Computed values

Calculations on a neutral Hg interstitial in hexagonal HgO (space group P3121) (24-atom cell, O-rich) with r²SCAN+D3(BJ) yield a formation enthalpy of 3.80 eV. With HSE06@PBE, we obtain for a neutral Si-on-C antisite (next to 1 Hf and 3 Si) in trigonal C2 Hf1 Si1 (space group #156) (32 atoms per supercell) a computed width of the largest electronic gap close to EF of 1.168 eV and a computed highest occupied to lowest unoccupied eigenvalue gap of 1.168 eV.